PBEsol+DMFT gives Fe3C (P6322) a largest paramagnetic-state d-shell local moment at long times of 1.299 μ_B and a highest instantaneous on-site magnetic moment of the d electrons of 2.137 μ_B.
PBEsol+DMFT gives a substitutional manganese impurity at the rhodium site in Pt2RhFe5 (I4/mmm, #139) (site fraction 1/4) a largest paramagnetic-state d-shell local moment at long times of 3.183 μ_B and a highest instantaneous on-site magnetic moment of the d electrons of 3.457 μ_B.
PBEsol+DMFT predicts that a substitutional palladium impurity at the zinc site in wurtzite zinc monoselenide (P6_3mc, #186) (site fraction 1/18) has a largest paramagnetic-state d-shell local moment at long times of 0.644 μ_B and a highest instantaneous on-site magnetic moment of the d electrons of 0.988 μ_B.
PBEsol+DMFT gives a substitutional magnesium impurity at the bismuth site (site 1 of 2) in Bi2MnGeS6 (R3, #146) (site fraction 1/6) (remark: not the ground state; doubtful: the result may owe much to the strain of another method's geometry) a largest paramagnetic-state d-shell local moment at long times of 4.448 μ_B and a highest instantaneous on-site magnetic moment of the d electrons of 4.517 μ_B.
PBEsol+DMFT gives a substitutional nickel impurity at the molybdenum site (site 2 of 2) in beta-magnesium molybdate (site fraction 1/4) a largest paramagnetic-state d-shell local moment at long times of 0.000 μ_B and a highest instantaneous on-site magnetic moment of the d electrons of 1.264 μ_B.
PBEsol+DMFT gives a (1 0 1)-oriented surface of Rh2KP2 (I4/mmm, #139) (3.7-Å-thick slab) a largest paramagnetic-state d-shell local moment at long times of 0.077 μ_B, a highest instantaneous on-site magnetic moment of the d electrons of 1.184 μ_B and a quasiparticle mass enhancement of 1.067.
PBEsol+DMFT gives a substitutional iron impurity at the nickel site in AgNiCo2 (P4/mmm, #123) (site fraction 1/8) a largest paramagnetic-state d-shell local moment at long times of 2.464 μ_B and a highest instantaneous on-site magnetic moment of the d electrons of 2.694 μ_B.
PBEsol+DMFT gives Ga2Pt4FeMn (P4/mmm, #123) a largest paramagnetic-state d-shell local moment at long times of 3.868 μ_B and a highest instantaneous on-site magnetic moment of the d electrons of 3.973 μ_B.
PBEsol+DMFT gives L12 Ni3Cr a largest paramagnetic-state d-shell local moment at long times of 2.712 μ_B and a highest instantaneous on-site magnetic moment of the d electrons of 3.208 μ_B.
PBEsol+DMFT gives a substitutional rhenium impurity at the tantalum site in C15 Cr2Ta (site fraction 1/8) a largest paramagnetic-state d-shell local moment at long times of 0.270 μ_B and a highest instantaneous on-site magnetic moment of the d electrons of 1.969 μ_B.
PBEsol+DMFT gives Ni substituting for Cd in cinnabar-type CdTe (P3121) (1 in 12) a largest paramagnetic-state d-shell local moment at long times of 0.937 μ_B and a highest instantaneous on-site magnetic moment of the d electrons of 1.069 μ_B.
PBEsol+DMFT gives a substitutional lithium impurity at the copper site in MnCu6O8 (I4/mmm, #139) (site fraction 1/12) a largest paramagnetic-state d-shell local moment at long times of 3.892 μ_B and a highest instantaneous on-site magnetic moment of the d electrons of 3.984 μ_B.
PBEsol+DMFT predicts that the (11-20) surface of TiAuAl (P-6m2) (4.3 Å film) has a largest paramagnetic-state d-shell local moment at long times of 0.563 μ_B, a highest instantaneous on-site magnetic moment of the d electrons of 1.741 μ_B and a quasiparticle mass enhancement of 1.333.
PBEsol+DMFT predicts that CdZnCo8Si6 (R3, #146) has a largest paramagnetic-state d-shell local moment at long times of 0.250 μ_B, a highest instantaneous on-site magnetic moment of the d electrons of 1.352 μ_B and a quasiparticle mass enhancement of 1.450.
PBEsol+DMFT predicts that a substitutional nitrogen impurity at the carbon site (next to 4 W) in TiW2SiC4 (P3m1, #156) (site fraction 1/16) has a largest paramagnetic-state d-shell local moment at long times of 0.070 μ_B and a highest instantaneous on-site magnetic moment of the d electrons of 1.482 μ_B.
PBEsol+DMFT predicts that a (11-20)-oriented surface of Al6Ni (R-3, #148) (11.0-Å-thick slab) has a largest paramagnetic-state d-shell local moment at long times of 0.050 μ_B, a highest instantaneous on-site magnetic moment of the d electrons of 0.991 μ_B and a quasiparticle mass enhancement of 1.057.